Within PET-OMAD-S (machine-learned potential), YAgCuSi2 [I-4m2, #119] is found to have a shear modulus (Hill average) of 57.74 GPa, a Young's modulus (Hill average) of 147.5 GPa, an elastic constant C11 of 176.3 GPa, an elastic constant C12 of 62.19 GPa, an elastic constant C13 of 82.06 GPa and an elastic constant C33 of 190.6 GPa.

Sc2BiSbO8 [Immm, #71] was studied in PBEsol, where its bulk modulus equals 171 GPa.